tetragonal zinc(II) selenide in No. 136
functional: OFR2
calculated energy band gap: 1.7 eV
measured: ZnSe (phase not stated): band gap = 2.8 eV (77 K)

monoclinic calcium metatantalate in No. 12
functional: r2SCAN+D3(BJ)-ATM
formation energy: -3.3 eV/atom

Mg2TeS in Cm
functional: PET-OMAD-S+D3(BJ) (machine-learned potential)
mean atomic volume: 25 Å³/atom

cubic AlTiSc2 in No. 225
functional: PET-OMat-S (machine-learned potential)
remark: without LO-TO splitting
maximum zone-center phonon frequency (no LO-TO splitting): 270 cm⁻¹

tetragonal La2SrS2F4 in No. 139, -1% isotropic strain within the (001) plane
functional: HSE06
perpendicular strain ε_⊥ along the (001) normal: 0.903 %

tetragonal GaAgCa2Te4 in No. 121
functional: r2SCAN
mean atomic volume: 37 Å³/atom

Ta4Pd in I4/mmm
functional: HSE06
bulk modulus B: 208 GPa

rhombohedral Mg2HgCd2S5 in No. 160
functional: PBEsol
frequency of the lowest Γ-point optical mode (negative values denote imaginary frequencies): 25.37 cm⁻¹

orthorhombic AlBNP in No. 26, biaxially strained by +3% in the (100) plane, cell otherwise fixed
functional: HSE06
calculated energy band gap: 1.7 eV

monoclinic Y2CaS3O in No. 8
functional: vdW-DF2
mean atomic volume: 24 Å³/atom

Ga8PAs5Sb2 in R3m
functional: PET-OMAD-S+D3(BJ) (machine-learned potential)
elastic constant C44: 31.70 GPa
Poisson's ratio ν_H in the Hill approximation: 0.271
empirically estimated Vickers hardness: 5.414 GPa
longitudinal wave velocity of the polycrystalline aggregate: 4.574 km/s
transverse acoustic velocity v_T in polycrystalline form: 2.564 km/s
θ_D from the mean sound velocity: 298.9 K

tetragonal Zn4FeMn in No. 123
functional: HISS
frequency of the lowest Γ-point optical mode (negative values denote imaginary frequencies): 81.95 cm⁻¹